First-principles data

AMSET without the carriers' screening of phonons (r²SCAN's bands fitted to HSE06's, with spin-orbit coupling) predicts that Bi2OS2 [No. 129] has a Fröhlich scattering fraction for holes in the impurity-free crystal at 600 K of 95 %, a p-type power factor anisotropy at 600 K (AMSET, best-axis peak over worst-axis value at the same doping) of 1000, a maximum p-type power factor along the best axis at 600 K from AMSET of 26.4 μW/(cm K²), an electrical conductivity σ computed with AMSET for 10¹⁹ cm⁻³ hole doping at 600 K of 74 S/cm and a μh (p = 10¹⁹ cm⁻³, 600 K, AMSET) of 46 cm²/Vs. AMSET without the carriers' screening of phonons (r²SCAN's bands fitted to HSE06's, with spin-orbit coupling) gives Sr4ZrN4 [No. 2] a Fröhlich scattering fraction for holes in the impurity-free crystal at 600 K of 96 %, a p-type power factor anisotropy at 600 K (AMSET, best-axis peak over worst-axis value at the same doping) of 3.8, a maximum p-type power factor along the best axis at 600 K from AMSET of 2.6 μW/(cm K²), an electrical conductivity σ computed with AMSET for 10¹⁹ cm⁻³ hole doping at 600 K of 2 S/cm and a μh (p = 10¹⁹ cm⁻³, 600 K, AMSET) of 1 cm²/Vs. AMSET without the carriers' screening of phonons (r²SCAN's bands fitted to HSE06's, with spin-orbit coupling) gives ZnInAsTe [R3m] a Fröhlich scattering fraction for holes in the impurity-free crystal at 600 K of 92 %, a p-type power factor anisotropy at 600 K (AMSET, best-axis peak over worst-axis value at the same doping) of 1.0, a maximum p-type power factor along the best axis at 600 K from AMSET of 21.0 μW/(cm K²), an electrical conductivity σ computed with AMSET for 10¹⁹ cm⁻³ hole doping at 600 K of 77 S/cm and a μh (p = 10¹⁹ cm⁻³, 600 K, AMSET) of 48 cm²/Vs. AMSET without the carriers' screening of phonons (r²SCAN's bands fitted to HSE06's, with spin-orbit coupling) predicts that CuBe2GaSe4 [I-42m] has a Fröhlich scattering fraction for holes in the impurity-free crystal at 600 K of 97 %, a p-type power factor anisotropy at 600 K (AMSET, best-axis peak over worst-axis value at the same doping) of 1.3, a maximum p-type power factor along the best axis at 600 K from AMSET of 16.0 μW/(cm K²), an electrical conductivity σ computed with AMSET for 10¹⁹ cm⁻³ hole doping at 600 K of 33 S/cm and a μh (p = 10¹⁹ cm⁻³, 600 K, AMSET) of 21 cm²/Vs. AMSET without the carriers' screening of phonons (r²SCAN's bands fitted to HSE06's, without spin-orbit coupling) predicts that Cu2InGaTe4 [I-4] (temperature: 600, bands: hse06, carriers: holes, doping: 19) has a Fröhlich scattering fraction for holes in the impurity-free crystal at 600 K of 85 %, a 1/τ_POP (holes, pure crystal, 600 K) of 44.9 per ps, an electrical conductivity σ computed with AMSET for 10¹⁹ cm⁻³ hole doping at 600 K of 85 S/cm and a p-type Seebeck coefficient S (10¹⁹ cm⁻³, 600 K, AMSET) of 441 uV/K. AMSET without the carriers' screening of phonons (r²SCAN's bands fitted to HSE06's, with spin-orbit coupling) gives defect chalcopyrite cadmium aluminum selenide a Fröhlich scattering fraction for holes in the impurity-free crystal at 600 K of 92 %, a p-type power factor anisotropy at 600 K (AMSET, best-axis peak over worst-axis value at the same doping) of 1.6, a maximum p-type power factor along the best axis at 600 K from AMSET of 9.7 μW/(cm K²), an electrical conductivity σ computed with AMSET for 10¹⁹ cm⁻³ hole doping at 600 K of 4 S/cm and a μh (p = 10¹⁹ cm⁻³, 600 K, AMSET) of 3 cm²/Vs. AMSET without the carriers' screening of phonons (r²SCAN's bands fitted to HSE06's, with spin-orbit coupling) gives BaCdSe2 [Pnma] a Fröhlich scattering fraction for holes in the impurity-free crystal at 600 K of 95 %, a p-type power factor anisotropy at 600 K (AMSET, best-axis peak over worst-axis value at the same doping) of 40.6, a maximum p-type power factor along the best axis at 600 K from AMSET of 13.5 μW/(cm K²), an electrical conductivity σ computed with AMSET for 10¹⁹ cm⁻³ hole doping at 600 K of 4 S/cm and a μh (p = 10¹⁹ cm⁻³, 600 K, AMSET) of 3 cm²/Vs. AMSET without the carriers' screening of phonons (r²SCAN's bands fitted to HSE06's, with spin-orbit coupling) predicts that Na6WP4 [No. 186] has a Fröhlich scattering fraction for holes in the impurity-free crystal at 600 K of 86 %, a p-type power factor anisotropy at 600 K (AMSET, best-axis peak over worst-axis value at the same doping) of 4.8, a maximum p-type power factor along the best axis at 600 K from AMSET of 10.3 μW/(cm K²), an electrical conductivity σ computed with AMSET for 10¹⁹ cm⁻³ hole doping at 600 K of 2 S/cm and a μh (p = 10¹⁹ cm⁻³, 600 K, AMSET) of 1 cm²/Vs. AMSET without the carriers' screening of phonons (r²SCAN's bands fitted to HSE06's, with spin-orbit coupling) gives Cu2CdSiTe2S2 [No. 5] a Fröhlich scattering fraction for holes in the impurity-free crystal at 600 K of 96 %, a p-type power factor anisotropy at 600 K (AMSET, best-axis peak over worst-axis value at the same doping) of 2.0, a maximum p-type power factor along the best axis at 600 K from AMSET of 24.2 μW/(cm K²), an electrical conductivity σ computed with AMSET for 10¹⁹ cm⁻³ hole doping at 600 K of 59 S/cm and a μh (p = 10¹⁹ cm⁻³, 600 K, AMSET) of 37 cm²/Vs. AMSET without the carriers' screening of phonons (r²SCAN's bands fitted to HSE06's, with spin-orbit coupling) gives CdGaSbTe [No. 160] a Fröhlich scattering fraction for holes in the impurity-free crystal at 600 K of 90 %, a p-type power factor anisotropy at 600 K (AMSET, best-axis peak over worst-axis value at the same doping) of 1.4, a maximum p-type power factor along the best axis at 600 K from AMSET of 24.5 μW/(cm K²), an electrical conductivity σ computed with AMSET for 10¹⁹ cm⁻³ hole doping at 600 K of 129 S/cm and a μh (p = 10¹⁹ cm⁻³, 600 K, AMSET) of 81 cm²/Vs. AMSET without the carriers' screening of phonons (r²SCAN's bands fitted to HSE06's, with spin-orbit coupling) predicts that ordered MgTe0.75S0.25 [No. 25] has a Fröhlich scattering fraction for holes in the impurity-free crystal at 600 K of 87 %, a p-type power factor anisotropy at 600 K (AMSET, best-axis peak over worst-axis value at the same doping) of 20.7, a maximum p-type power factor along the best axis at 600 K from AMSET of 9.0 μW/(cm K²), an electrical conductivity σ computed with AMSET for 10¹⁹ cm⁻³ hole doping at 600 K of 11 S/cm and a μh (p = 10¹⁹ cm⁻³, 600 K, AMSET) of 7 cm²/Vs. AMSET without the carriers' screening of phonons (r²SCAN's bands fitted to HSE06's, with spin-orbit coupling) predicts that Ga2SiTe [No. 122] has a Fröhlich scattering fraction for holes in the impurity-free crystal at 600 K of 89 %, a p-type power factor anisotropy at 600 K (AMSET, best-axis peak over worst-axis value at the same doping) of 1.1, a maximum p-type power factor along the best axis at 600 K from AMSET of 32.5 μW/(cm K²), an electrical conductivity σ computed with AMSET for 10¹⁹ cm⁻³ hole doping at 600 K of 131 S/cm and a μh (p = 10¹⁹ cm⁻³, 600 K, AMSET) of 82 cm²/Vs. AMSET without the carriers' screening of phonons (r²SCAN's bands fitted to HSE06's, with spin-orbit coupling) predicts that RhTe6Cl3 [R-3c] has a Fröhlich scattering fraction for holes in the impurity-free crystal at 600 K of 93 %, a p-type power factor anisotropy at 600 K (AMSET, best-axis peak over worst-axis value at the same doping) of 1.3, a maximum p-type power factor along the best axis at 600 K from AMSET of 6.8 μW/(cm K²), an electrical conductivity σ computed with AMSET for 10¹⁹ cm⁻³ hole doping at 600 K of 21 S/cm and a μh (p = 10¹⁹ cm⁻³, 600 K, AMSET) of 13 cm²/Vs. AMSET without the carriers' screening of phonons (r²SCAN's bands fitted to HSE06's, with spin-orbit coupling) predicts that wurtzite cadmium selenide has a Fröhlich scattering fraction for holes in the impurity-free crystal at 600 K of 96 %, a p-type power factor anisotropy at 600 K (AMSET, best-axis peak over worst-axis value at the same doping) of 1.0, a maximum p-type power factor along the best axis at 600 K from AMSET of 8.7 μW/(cm K²), an electrical conductivity σ computed with AMSET for 10¹⁹ cm⁻³ hole doping at 600 K of 14 S/cm and a μh (p = 10¹⁹ cm⁻³, 600 K, AMSET) of 9 cm²/Vs. AMSET without the carriers' screening of phonons (r²SCAN's bands fitted to HSE06's, with spin-orbit coupling) predicts that Y2TeS2 [No. 71] has a Fröhlich scattering fraction for holes in the impurity-free crystal at 600 K of 94 %, a p-type power factor anisotropy at 600 K (AMSET, best-axis peak over worst-axis value at the same doping) of 11.3, a maximum p-type power factor along the best axis at 600 K from AMSET of 10.0 μW/(cm K²), an electrical conductivity σ computed with AMSET for 10¹⁹ cm⁻³ hole doping at 600 K of 7 S/cm and a μh (p = 10¹⁹ cm⁻³, 600 K, AMSET) of 5 cm²/Vs. AMSET without the carriers' screening of phonons (r²SCAN's bands fitted to HSE06's, with spin-orbit coupling) gives La2OSe2 [P21/c] a Fröhlich scattering fraction for holes in the impurity-free crystal at 600 K of 96 %, a p-type power factor anisotropy at 600 K (AMSET, best-axis peak over worst-axis value at the same doping) of 11.8, a maximum p-type power factor along the best axis at 600 K from AMSET of 4.9 μW/(cm K²), an electrical conductivity σ computed with AMSET for 10¹⁹ cm⁻³ hole doping at 600 K of 4 S/cm and a μh (p = 10¹⁹ cm⁻³, 600 K, AMSET) of 2 cm²/Vs. AMSET without the carriers' screening of phonons (r²SCAN's bands fitted to HSE06's, with spin-orbit coupling) predicts that ZrSnTe4 [No. 36] has a Fröhlich scattering fraction for holes in the impurity-free crystal at 600 K of 94 %, a p-type power factor anisotropy at 600 K (AMSET, best-axis peak over worst-axis value at the same doping) of 2.2, a maximum p-type power factor along the best axis at 600 K from AMSET of 13.8 μW/(cm K²), an electrical conductivity σ computed with AMSET for 10¹⁹ cm⁻³ hole doping at 600 K of 91 S/cm and a μh (p = 10¹⁹ cm⁻³, 600 K, AMSET) of 55 cm²/Vs. AMSET without the carriers' screening of phonons (r²SCAN's bands fitted to HSE06's, with spin-orbit coupling) gives ScNbNi2Pb2 [No. 160] a Fröhlich scattering fraction for holes in the impurity-free crystal at 600 K of 87 %, a p-type power factor anisotropy at 600 K (AMSET, best-axis peak over worst-axis value at the same doping) of 2.4, a maximum p-type power factor along the best axis at 600 K from AMSET of 65.2 μW/(cm K²), an electrical conductivity σ computed with AMSET for 10¹⁹ cm⁻³ hole doping at 600 K of 58 S/cm and a μh (p = 10¹⁹ cm⁻³, 600 K, AMSET) of 33 cm²/Vs. AMSET without the carriers' screening of phonons (r²SCAN's bands fitted to HSE06's, with spin-orbit coupling) gives Li2HgSnTe4 [I-42m] a Fröhlich scattering fraction for holes in the impurity-free crystal at 600 K of 96 %, a p-type power factor anisotropy at 600 K (AMSET, best-axis peak over worst-axis value at the same doping) of 1.1, a maximum p-type power factor along the best axis at 600 K from AMSET of 8.9 μW/(cm K²), an electrical conductivity σ computed with AMSET for 10¹⁹ cm⁻³ hole doping at 600 K of 21 S/cm and a μh (p = 10¹⁹ cm⁻³, 600 K, AMSET) of 13 cm²/Vs. AMSET without the carriers' screening of phonons (r²SCAN's bands fitted to HSE06's, with spin-orbit coupling) gives Bi2Se2S [No. 62] a Fröhlich scattering fraction for holes in the impurity-free crystal at 600 K of 96 %, a p-type power factor anisotropy at 600 K (AMSET, best-axis peak over worst-axis value at the same doping) of 13.6, a maximum p-type power factor along the best axis at 600 K from AMSET of 4.8 μW/(cm K²), an electrical conductivity σ computed with AMSET for 10¹⁹ cm⁻³ hole doping at 600 K of 6 S/cm and a μh (p = 10¹⁹ cm⁻³, 600 K, AMSET) of 4 cm²/Vs. AMSET without the carriers' screening of phonons (r²SCAN's bands fitted to HSE06's, with spin-orbit coupling) gives Be2PN3 [No. 36] a Fröhlich scattering fraction for holes in the impurity-free crystal at 600 K of 97 %, a p-type power factor anisotropy at 600 K (AMSET, best-axis peak over worst-axis value at the same doping) of 1.9, a maximum p-type power factor along the best axis at 600 K from AMSET of 16.2 μW/(cm K²), an electrical conductivity σ computed with AMSET for 10¹⁹ cm⁻³ hole doping at 600 K of 23 S/cm and a μh (p = 10¹⁹ cm⁻³, 600 K, AMSET) of 14 cm²/Vs. AMSET without the carriers' screening of phonons (r²SCAN's bands fitted to HSE06's, with spin-orbit coupling) predicts that ilmenite-type TiSnO3 has a Fröhlich scattering fraction for holes in the impurity-free crystal at 600 K of 96 %, a p-type power factor anisotropy at 600 K (AMSET, best-axis peak over worst-axis value at the same doping) of 1.7, a maximum p-type power factor along the best axis at 600 K from AMSET of 2.8 μW/(cm K²), an electrical conductivity σ computed with AMSET for 10¹⁹ cm⁻³ hole doping at 600 K of 34 S/cm and a μh (p = 10¹⁹ cm⁻³, 600 K, AMSET) of 21 cm²/Vs. AMSET without the carriers' screening of phonons (r²SCAN's bands fitted to HSE06's, with spin-orbit coupling) predicts that ScGe3Te6 [No. 2] (temperature: 600, bands: hse06, carriers: holes, doping: 19) has a Fröhlich scattering fraction for holes in the impurity-free crystal at 600 K of 62 %, a 1/τ_POP (holes, pure crystal, 600 K) of 99.6 per ps and a p-type Seebeck coefficient S (10¹⁹ cm⁻³, 600 K, AMSET) of 439 uV/K. AMSET without the carriers' screening of phonons (r²SCAN's bands fitted to HSE06's, with spin-orbit coupling) gives CuZn2GaTe4 [No. 121] a Fröhlich scattering fraction for holes in the impurity-free crystal at 600 K of 93 %, a p-type power factor anisotropy at 600 K (AMSET, best-axis peak over worst-axis value at the same doping) of 1.1, a maximum p-type power factor along the best axis at 600 K from AMSET of 20.2 μW/(cm K²), an electrical conductivity σ computed with AMSET for 10¹⁹ cm⁻³ hole doping at 600 K of 70 S/cm and a μh (p = 10¹⁹ cm⁻³, 600 K, AMSET) of 44 cm²/Vs.